Computed values

DFT (r2SCAN) predicts that NiRhP (P4/nmm) has an Im ε_inter at ħω = 0.5 eV of 12, an Im ε_inter at ħω = 0.75 eV of 15, an Im ε_inter at ħω = 1 eV of 19, an Im ε_inter at ħω = 1.25 eV of 24, an Im ε_inter at ħω = 1.5 eV of 29 and an Im ε_inter at ħω = 2 eV of 21.
r2SCAN+rVV10 gives SrCaMgCl6 (P-31c) a Sr-site Vzz of 0.122 ×10²¹ V/m², a Sr quadrupolar asymmetry parameter ηQ of 0.00, a size of the Sr NMR quadrupolar coupling CQ of 0.902 MHz, a highest ν_NQR(Sr) of 0.150 MHz, a Ca-site Vzz of 0.83 ×10²¹ V/m² and a Ca quadrupolar asymmetry parameter ηQ of 0.00.